Calculated properties

According to DFT (PBEsol), the (100) surface of Ta4Mo3 (space group C2/m) (5.1 Å film) has a N(E) within ~0.2 eV of EF of 1.095 states/eV per atom.

According to HISS, the (101) surface of Zr4GeSi (space group P4/mcc) (6.2 Å film) has a N(E) within ~0.2 eV of EF of 0.534 states/eV per atom.

According to v2-sregTM, the Mg2PdAl(11-20) surface (space group P6_3/mmc, hexagonal) (10.9 Å thin film) has a N(E) within ~0.2 eV of EF of 0.507 states/eV per atom.

According to HISS, the Ta3Nb4Rh(110) surface (space group P4/mmm, tetragonal) (6.9 Å thin film) has a N(E) within ~0.2 eV of EF of 1.023 states/eV per atom.